Computed values

Q: What does r2SCAN+D4 give for rhombohedral Ag7In6 in No. 166 (remark: doubtful)?
A: The density of electronic states g(E) within roughly 0.4 eV on either side of the Fermi level is 0.324 states/eV per atom.

Task: estimate the PBEsol+D3(BJ) result for monoclinic Ge2SiC in No. 6.
Answer: density of electronic states g(E) within roughly 0.4 eV on either side of the Fermi level 0.091 states/eV per atom

Task: estimate the r2SCAN+SOC result for tetragonal Ba2PdAu3Ga4 in No. 115.
Answer: density of electronic states g(E) within roughly 0.4 eV on either side of the Fermi level 0.486 states/eV per atom

Q: What does HSE06 give for Si replacing C (Si_C) in α-diniobium carbide in No. 62 (on 1 of 8 sublattice sites)?
A: The density of electronic states g(E) within roughly 0.4 eV on either side of the Fermi level is 0.281 states/eV per atom.

Task: estimate the LDA result for a neutral vacancy on the Ba sublattice (V_Ba) (11-fold site) in trigonal Ba2Ag in No. 157 (27-atom supercell).
Answer: density of electronic states g(E) within roughly 0.4 eV on either side of the Fermi level 0.994 states/eV per atom

Q: What does rev-vdW-DF2 give for rhombohedral antimony (remark: doubtful)?
A: The density of electronic states g(E) within roughly 0.4 eV on either side of the Fermi level is 0.143 states/eV per atom.

Task: estimate the BEEF-vdW result for rhombohedral MnFe2Sn in No. 166 (remark: doubtful).
Answer: density of electronic states g(E) within roughly 0.4 eV on either side of the Fermi level 0.936 states/eV per atom and max. atomic spin moment ms 2.769 μ_B

Task: estimate the LDA result for a neutral vacancy on the Ni sublattice (V_Ni) in CaF2-type nickel disilicide (24-atom supercell).
Answer: density of electronic states g(E) within roughly 0.4 eV on either side of the Fermi level 0.287 states/eV per atom

Q: What does r2SCAN+SOC give for Cd replacing In (Cd_In) (14-fold site) in tetragonal SrSc2In3 in No. 123 (on 1 of 12 sublattice sites)?
A: The density of electronic states g(E) within roughly 0.4 eV on either side of the Fermi level is 0.637 states/eV per atom.

Q: What does LDA give for neutral N in an interstitial position (N_i) in tetragonal MgAuCu2 in No. 123 (32-atom supercell)?
A: The density of electronic states g(E) within roughly 0.4 eV on either side of the Fermi level is 0.307 states/eV per atom.

Task: estimate the HSEsol result for F replacing O (F_O) (site 3 of 3) in rhombohedral CuInO3 in No. 160 (on 1 of 21 sublattice sites).
Answer: density of electronic states g(E) within roughly 0.4 eV on either side of the Fermi level 0.141 states/eV per atom

Q: What does SOGGA11 give for P replacing Sb (P_Sb) in tetragonal Au7AgIn2Sb2 in No. 139 (on 1 of 4 sublattice sites)?
A: The density of electronic states g(E) within roughly 0.4 eV on either side of the Fermi level is 0.376 states/eV per atom.

Q: What does PBEsol give for tetragonal MnNiCu2 in No. 123?
A: The density of electronic states g(E) within roughly 0.4 eV on either side of the Fermi level is 0.527 states/eV per atom, the spin polarisation in the vicinity of the Fermi level is -42.17 % and the max. atomic spin moment ms is 3.583 μ_B.

Q: What does HSE06 give for Pt replacing Cu (Pt_Cu) in orthorhombic Ti5Cu in No. 65 (on 1 of 6 sublattice sites)?
A: The density of electronic states g(E) within roughly 0.4 eV on either side of the Fermi level is 0.863 states/eV per atom.

Q: What does r2SCAN give for a neutral Al vacancy (next to 8 Al and 4 V) in NbVAl6 in P4/mmm (32-atom cell)?
A: The density of electronic states g(E) within roughly 0.4 eV on either side of the Fermi level is 0.381 states/eV per atom.

Q: What does AM05 give for orthorhombic HfTa2TiSi2 in No. 26?
A: The density of electronic states g(E) within roughly 0.4 eV on either side of the Fermi level is 0.561 states/eV per atom and the TaTiSi–HfTaSi mixing energy (P4/mbm endmembers as reference) is 2.277 meV per atom.